Crystal, System, Method, Remark, Segregation energy from an interstitial site in bulk W (negative if bound) [eV]
N at the Σ5 (210)[001] symmetric tilt grain boundary in bcc W, "most stable interstitial site, one solute atom per 0.90 nm²", r2SCAN, this method missed its lab check, -2.95